According to DFT (r2SCAN), orthorhombic ZnInAlO₄ in Cmcm has an avg. on-site spring constant k of Zn of 176 N/m, an avg. on-site spring constant k of In of 274 N/m, an avg. on-site spring constant k of Al of 424 N/m and an avg. on-site spring constant k of O of 237 N/m.
According to r2SCAN+U, monoclinic CaCrF₅ in C2/c has a specific heat at constant volume at 298 K of 0.772 kJ/(kg K).